First-principles data

amorphous Si3N4 with 4.3 NH2 and 4.3 NH per nm², reaction N-H* + HBpin → N-B(pin)* + H2 (HBpin = pinacolborane), 1.16 nm² cell | r²SCAN+rVV10 (remark: one patch of a glass that a learned potential made; the slab has a lower form) | H-H separation at the saddle point (bond formed in the reaction) 0.96 Å | B–N separation at the saddle point for the bond that forms 1.49 Å | d_TS(N–H) of the bond cleaved in the reaction 1.33 Å | d_TS(B–H) of the bond cleaved in the reaction 1.41 Å | lower bound on the imaginary frequency along the reaction coordinate at the transition state 661 cm⁻¹ | zero-point energy difference between the transition state and the separated reactants -0.07 eV
B4 zinc monoxide, Ni dopant on a Zn site, charge +1, spin 3/2, about C3v symmetry, nucleus: Zn with 4 O at 1.96 to 2.03 Å, 3.22 Å from the atom with the most spin, mean of 3 alike | DD-PBE0 on HSE06 geometries | ⁶⁷Zn electric quadrupole coupling e²qQ/h 10.5 MHz | site spin magnetisation (Voronoi-cell integration) 0.003 electrons